DFT results

r2SCAN predicts that tetragonal La₂Ni₄AlP₃ (lanthanum nickel aluminum phosphide) (No. 115) has a mean Bader charge (La) of 1.52 e, a mean Bader charge (Ni) of -0.46 e, a mean Bader charge (Al) of 1.59 e and a mean Bader charge (P) of -0.92 e.

r2SCAN gives cubic Ba₄AgSb₃O₁₂ (No. 229) a mean Bader charge (Ag) of 0.82 e, a mean Bader charge (Ba) of 1.61 e, a mean Bader charge (Sb) of 2.94 e and a mean Bader charge (O) of -1.34 e.

r²SCAN+U predicts that monoclinic Li₂CuFeO₄ (lithium copper iron oxide) (No. 10) has a mean Bader charge (Li) of 0.90 e, a mean Bader charge (Cu) of 1.37 e, a mean Bader charge (Fe) of 1.88 e and a mean Bader charge (O) of -1.26 e.

r2SCAN predicts that HfTa5Mo6 (Immm) has a mean Bader charge (Hf) of 1.13 e, a mean Bader charge (Ta) of 0.52 e and a mean Bader charge (Mo) of -0.63 e.